Calculated properties

Q: What does ωB97M-V/SMD//B3LYP-D4 with no outer waters and a literature proton hydration energy give for the aqueous equilibrium [Sb(OH)3] + Br⁻ + H⁺ ⇌ [SbBr(OH)2(H2O)] (remark: not checked against measurements, and ωB97M-V/SMD's mean absolute error on binding constants is 9.3 log units)?
A: The log10 of the equilibrium constant at 25 °C is 2.3 and the standard Gibbs energy of reaction at 25 °C is -13.2 kJ/mol.

Q: What does ωB97M-V/SMD//B3LYP-D4 with no outer waters give for the reaction [WO4]²⁻ + C6H6O ⇌ [WO3(C6H5O)(OH)]²⁻ in aqueous solution (ligand, in any protonation state: phenolate) (remark: not checked against measurements, and ωB97M-V/SMD's mean absolute error on binding constants is 9.3 log units)?
A: The log10 of the equilibrium constant at 25 °C is -5.8 and the standard Gibbs energy of reaction at 25 °C is 32.9 kJ/mol.

Q: What does ωB97M-V/C-PCM//B3LYP-D4 with no outer waters give for the ligand exchange [Hf(OH)6]²⁻ + C2H5NO2 → [Hf(C2H3NO2)(OH)4]²⁻ + 2 H2O in water (ligand, in any protonation state: acetohydroxamate) (remark: not checked against measurements, and ωB97M-V/SMD's mean absolute error on binding constants is 9.3 log units)?
A: The log10 of the equilibrium constant at 25 °C is 7.5.

Q: What does r2SCAN-D4/SMD//B3LYP-D4 with 12 explicit outer waters give for the reaction [TiO(H2O)5]²⁺ + C2H4O3 ⇌ [Ti(C2H3O3)(OH)(H2O)4]²⁺ + H2O in aqueous solution (ligand, in any protonation state: glycolate) (remark: not checked against measurements, and ωB97M-V/SMD's mean absolute error on binding constants is 2.5 log units)?
A: The log10 of the equilibrium constant at 25 °C is 3.2.

Q: What does ωB97M-V/SMD//B3LYP-D4 with 12 explicit outer waters give for the aqueous ligand substitution [Ti(OH)4(H2O)2] + NH3 → [Ti(NH3)(OH)4(H2O)] + H2O (remark: not checked against measurements, and ωB97M-V/SMD's mean absolute error on binding constants is 2.5 log units; a structure keeps a stray imaginary mode)?
A: The log10 of the equilibrium constant at 25 °C is 4.8 and the standard Gibbs energy of reaction at 25 °C is -27.6 kJ/mol.

Q: What does ωB97M-V/SMD//B3LYP-D4 with 12 explicit outer waters plus a DLPNO-CCSD(T) correction found without them give for the conversion of [WO3(OH)]⁻ and C6H6O3 into [WO2(C6H5O3)(OH)2]⁻ in water (ligand, in any protonation state: maltolate) (remark: not checked against measurements, and ωB97M-V/SMD's mean absolute error on binding constants is 2.5 log units)?
A: The log10 of the equilibrium constant at 25 °C is 6.6.

Q: What does PBE0-D3(BJ)/SMD//B3LYP-D4 with 12 explicit outer waters give for the aqueous equilibrium [Ge(OH)6]²⁻ + C3H6O3 ⇌ [Ge(C3H4O3)(OH)4]²⁻ + 2 H2O (ligand, in any protonation state: L-lactate) (remark: not checked against measurements, and ωB97M-V/SMD's mean absolute error on binding constants is 2.5 log units)?
A: The log10 of the equilibrium constant at 25 °C is 12.7.

Task: estimate the ωB97M-V/SMD//B3LYP-D4 with no outer waters result for the aqueous ligand substitution [ReO3(OH)(H2O)] + C6H6O2 → [ReO3(C6H5O2)(H2O)] + H2O (ligand, in any protonation state: catecholate) (remark: not checked against measurements, and ωB97M-V/SMD's mean absolute error on binding constants is 9.3 log units).
Answer: log10 of the equilibrium constant at 25 °C -2.4 and standard Gibbs energy of reaction at 25 °C 13.9 kJ/mol

Q: What does ωB97M-V/SMD//B3LYP-D4 with no outer waters give for the uptake of one C2H5NO2 molecule by [Ru(OH)4(H2O)2](aq) to produce [Ru(C2H4NO2)(OH)3(H2O)](aq) with loss of 2 H2O (ligand, in any protonation state: glycinate) (remark: not checked against measurements, and ωB97M-V/SMD's mean absolute error on binding constants is 9.3 log units)?
A: The log10 of the equilibrium constant at 25 °C is 12.0 and the standard Gibbs energy of reaction at 25 °C is -68.6 kJ/mol.

Q: What does ωB97M-V/SMD//B3LYP-D4 with 12 explicit outer waters give for the aqueous ligand substitution [Ru(OH)4(H2O)2] + H3PO4 → [Ru(H2PO4)(OH)3(H2O)2] + H2O (ligand, in any protonation state: phosphate) (remark: not checked against measurements, and ωB97M-V/SMD's mean absolute error on binding constants is 2.5 log units)?
A: The log10 of the equilibrium constant at 25 °C is 0.6 and the standard Gibbs energy of reaction at 25 °C is -3.4 kJ/mol.

Task: estimate the ωB97M-V/C-PCM//B3LYP-D4 with no outer waters result for the aqueous-phase conversion of [WO2(C2H4NO2)(OH)2]⁻ to [WO3(C2H4NO2)(C2H5NO2)]⁻ by C2H5NO2 with release of H2O (ligand, in any protonation state: glycinate) (remark: not checked against measurements, and ωB97M-V/SMD's mean absolute error on binding constants is 9.3 log units).
Answer: log10 of the equilibrium constant at 25 °C -0.9

Task: estimate the ωB97M-V/SMD//B3LYP-D4 with no outer waters result for the uptake of one C6H9NO6 molecule by [Zr(OH)4(H2O)2](aq) to produce [Zr(C6H6NO6)(OH)(H2O)3](aq) with loss of 2 H2O (ligand, in any protonation state: nitrilotriacetate) (remark: not checked against measurements, and ωB97M-V/SMD's mean absolute error on binding constants is 9.3 log units).
Answer: log10 of the equilibrium constant at 25 °C 22.1 and standard Gibbs energy of reaction at 25 °C -126.3 kJ/mol

Q: What does ωB97M-V/SMD//B3LYP-D4 with 12 explicit outer waters plus a DLPNO-CCSD(T) correction found without them give for the solution-phase reaction C7H6O3 + [SiO2(OH)2]²⁻ → H2O + [SiO(C7H4O3)(OH)2]²⁻ (solvent: water) (ligand, in any protonation state: salicylate) (remark: not checked against measurements, and ωB97M-V/SMD's mean absolute error on binding constants is 2.5 log units)?
A: The log10 of the equilibrium constant at 25 °C is 6.4.

Q: What does PBE0-D3(BJ)/SMD//B3LYP-D4 with 12 explicit outer waters give for the uptake of one C5H2F6O2 molecule by [Zr(OH)4(H2O)2](aq) to produce [Zr(C5HF6O2)(OH)3(H2O)](aq) with loss of 2 H2O (ligand, in any protonation state: hexafluoroacetylacetonate) (remark: not checked against measurements, and ωB97M-V/SMD's mean absolute error on binding constants is 2.5 log units)?
A: The log10 of the equilibrium constant at 25 °C is 11.0.

Task: estimate the r2SCAN-D4/SMD//B3LYP-D4 with no outer waters result for the reaction [TiO(H2O)5]²⁺ + C4H6O5 ⇌ [TiO(C4H6O5)(H2O)4]²⁺ + H2O in aqueous solution (ligand, in any protonation state: L-malate) (remark: not checked against measurements, and ωB97M-V/SMD's mean absolute error on binding constants is 9.3 log units).
Answer: log10 of the equilibrium constant at 25 °C -1.6

Task: estimate the PBE0-D3(BJ)/SMD//B3LYP-D4 with no outer waters result for the aqueous equilibrium [As(C6H4O2)(OH)4]⁻ + C6H6O2 ⇌ [As(C6H4O2)2(OH)2]⁻ + 2 H2O (ligand, in any protonation state: catecholate) (remark: not checked against measurements, and ωB97M-V/SMD's mean absolute error on binding constants is 9.3 log units).
Answer: log10 of the equilibrium constant at 25 °C 6.3